With GGA-PBEsol, we obtain for substitutional N on the S site (site 1 of 2) in Pb5S3Se2 (space group C2/m) (sublattice concentration 1/9) an energy of substitution of 3.49 eV.
Calculations on a neutral Ru vacancy (site 1 of 2) in TiRu3O8 (space group P2/m) (supercell of 48 atoms) with GGA-PBEsol yield a N(E) within ~0.4 eV of E_F of 0.561 states/eV per atom.